Computed values

Calculations on the La–C complex (La_Hf–C_O) in monoclinic hafnium(IV) oxide (charge 0, spin 1/2, on the O site with 4 Hf at a mean 2.20 Å, about C1 symmetry, nucleus: O with 4 Hf at 2.12 to 2.35 Å, 2.6 Å from the atom with the most spin) with r2SCAN on HSE06 geometries (remark: in a test radical the isotropic part was over 25% off the all-electron value) yield an isotropic ¹⁷O hyperfine constant A_iso of -14.2 MHz and an anisotropic part b of the ¹⁷O hyperfine interaction (A∥ = a_iso + 2b) of -4.82 MHz.